Calculated properties

When antipolar Pbca-ZrO2 with 6.25% of the host cations replaced by chromium and 1.56% of the oxygen sites left vacant to compensate (zero external stress, random alloy modelled by one Zr30Cr2O63 SQS) is calculated with r2SCAN (remark: not checked against measurements), the shortest edge of the pseudocubic cell is 5.043 Å, the middle edge of the pseudocubic cell is 5.083 Å and the longest edge of the pseudocubic cell is 5.243 Å. When vacancy-compensated Pbcn-HfO2 containing 6.25 at.% Y and 6.25 at.% Sc on a cation basis with 3.12% of its O sites empty (zero external stress, random alloy modelled by one Hf28Y2Sc2O62 SQS) is calculated with PBEsol (remark: not checked against measurements), the shortest edge of the pseudocubic cell is 4.968 Å, the middle edge of the pseudocubic cell is 5.204 Å and the longest edge of the pseudocubic cell is 5.648 Å. When (Ga, Nb):ZrO2, antipolar orthorhombic Pbca, Ga/(all cations) = 3.12%, Nb/(all cations) = 3.12% (zero external stress, random alloy modelled by one Zr30GaNbO64 SQS) is calculated with PBEsol (remark: not checked against measurements), the shortest edge of the pseudocubic cell is 5.012 Å, the middle edge of the pseudocubic cell is 5.062 Å and the longest edge of the pseudocubic cell is 5.233 Å. When antipolar orthorhombic (Pbca) ZrO2 with Mg on 3.12% of the cation sites and compensating vacancies on 1.56% of the O sites (clamped to the polar phase's (111) plane at 0% biaxial strain, in its own lowest orientation, one quasi-random Zr31MgO63 cell) is calculated with r2SCAN (remark: not checked against measurements), the shortest edge of the pseudocubic cell is 5.056 Å, the middle edge of the pseudocubic cell is 5.107 Å and the longest edge of the pseudocubic cell is 5.276 Å. When tetragonal (P42/nmc) HfO2 with uncompensated vacancies on 1.56% of the O sites (clamped to the polar phase's (111) plane at 0% biaxial strain, in its own lowest orientation, Hf32O63 cell) is calculated with LDA (remark: not checked against measurements), the shortest edge of the pseudocubic cell is 4.998 Å, the middle edge of the pseudocubic cell is 4.999 Å and the longest edge of the pseudocubic cell is 5.111 Å. When Si-substituted ZrO2 with the tetragonal P42/nmc structure and an Si cation fraction of 6.25% (in-plane lattice fixed to the polar phase's (111) plane at +3% biaxial strain, most stable orientation of this phase, one Zr30Si2O64 special quasirandom structure) is calculated with PBEsol (remark: not checked against measurements; the tetragonal cell is distorted, and is tetragonal only on average), the shortest edge of the pseudocubic cell is 5.082 Å, the middle edge of the pseudocubic cell is 5.164 Å and the longest edge of the pseudocubic cell is 5.227 Å. When tetragonal P42/nmc Hf0.5Zr0.5O2 with Ni substituting 9.38% of the cation sites and charge-compensating vacancies on 4.69% of the O sites (zero external stress, random alloy modelled by one Zr15Hf14Ni3O61 SQS) is calculated with r²SCAN+rVV10 (remark: not checked against measurements; the tetragonal cell is distorted, and is tetragonal only on average), the shortest edge of the pseudocubic cell is 5.051 Å, the middle edge of the pseudocubic cell is 5.056 Å and the longest edge of the pseudocubic cell is 5.120 Å. We ran r²SCAN+rVV10 on HfO2:Al (Pca2₁, 6.25% cation-site substitution, 1.56% of O sites vacant for charge balance) (in-plane lattice fixed to the polar phase's (001) plane at +1% biaxial strain, most stable orientation of this phase, one Hf30Al2O63 special quasirandom structure) (remark: not checked against measurements) and found that its shortest edge of the pseudocubic cell is 4.976 Å, its middle edge of the pseudocubic cell is 5.048 Å and its longest edge of the pseudocubic cell is 5.275 Å. We ran r²SCAN+rVV10 on tin-doped HfO2, monoclinic P21/c polymorph, 6.25% cation-site doping (in-plane lattice fixed to the polar phase's (111) plane at -2% biaxial strain, most stable orientation of this phase, one Hf30Sn2O64 special quasirandom structure) (remark: not checked against measurements; the monoclinic phase is strongly distorted) and found that its shortest edge of the pseudocubic cell is 5.013 Å, its middle edge of the pseudocubic cell is 5.140 Å and its longest edge of the pseudocubic cell is 5.345 Å. We ran r²SCAN+rVV10 on Cr-doped m-Hf0.5Zr0.5O2 (P21/c), 18.8 cat% Cr, with 4.69% compensating O vacancies (zero external stress, random alloy modelled by one Hf13Zr13Cr6O61 SQS) (remark: not checked against measurements; the atoms moved further after the cell was relaxed, which leaves some stress) and found that its shortest edge of the pseudocubic cell is 5.090 Å, its middle edge of the pseudocubic cell is 5.107 Å and its longest edge of the pseudocubic cell is 5.264 Å. We ran PBEsol on Hf0.5Zr0.5O2:Mg (Pca2₁, 3.12% cation-site substitution, 1.56% of O sites vacant for charge balance) (in-plane lattice fixed to the polar phase's (111) plane at +2% biaxial strain, most stable orientation of this phase, one Zr16Hf15MgO63 special quasirandom structure) (remark: not checked against measurements) and found that its shortest edge of the pseudocubic cell is 5.079 Å, its middle edge of the pseudocubic cell is 5.095 Å and its longest edge of the pseudocubic cell is 5.282 Å. We ran r²SCAN+rVV10 on antipolar orthorhombic (Pbca) Hf0.5Zr0.5O2 with Si on 6.25% of the cation sites (clamped to the polar phase's (111) plane at -3% biaxial strain, in its own lowest orientation, one quasi-random Hf15Zr15Si2O64 cell) (remark: not checked against measurements) and found that its shortest edge of the pseudocubic cell is 4.955 Å, its middle edge of the pseudocubic cell is 5.010 Å and its longest edge of the pseudocubic cell is 5.163 Å. When Ge:Hf0.5Zr0.5O2, tetragonal P42/nmc, 3.12% cation-site substitution with 3.12% O-site vacancies that are not charge-compensated (zero external stress, random alloy modelled by one Zr16Hf15GeO62 SQS) is calculated with LDA (remark: not checked against measurements), the shortest edge of the pseudocubic cell is 5.018 Å, the middle edge of the pseudocubic cell is 5.021 Å and the longest edge of the pseudocubic cell is 5.099 Å. We ran r2SCAN on antipolar orthorhombic ZrO2 (Pbca) with 3.12 cat.% Al, 3.12 cat.% Ga and charge-compensating oxygen vacancies (1.56% of O sites) (zero external stress, random alloy modelled by one Zr30AlGaO63 SQS) (remark: not checked against measurements) and found that its shortest edge of the pseudocubic cell is 5.035 Å, its middle edge of the pseudocubic cell is 5.093 Å and its longest edge of the pseudocubic cell is 5.244 Å. We ran r²SCAN+rVV10 on tetragonal P42/nmc HfO2 with Al substituting 12.5% of the cation sites and charge-compensating vacancies on 3.12% of the O sites (in-plane lattice fixed to the polar phase's (111) plane at 0% biaxial strain, most stable orientation of this phase, one Hf28Al4O62 special quasirandom structure) (remark: not checked against measurements; the tetragonal cell is distorted, and is tetragonal only on average) and found that its shortest edge of the pseudocubic cell is 5.022 Å, its middle edge of the pseudocubic cell is 5.076 Å and its longest edge of the pseudocubic cell is 5.174 Å. When non-polar orthorhombic (Pbcn) HfO2 with Zr on 50% of the cation sites, with the dopants filling adjacent cation planes in turn, normal to the polar phase's c axis (σ = 0, Hf16Zr16O64 supercell) is calculated with LDA, the shortest edge of the pseudocubic cell is 4.943 Å, the middle edge of the pseudocubic cell is 5.135 Å and the longest edge of the pseudocubic cell is 5.591 Å.